1. hexagonal Na2WSe4 (space group P-62m): MACE-MPA-0 (machine-learned potential) (remark: without LO-TO splitting) top optical phonon 208 cm⁻¹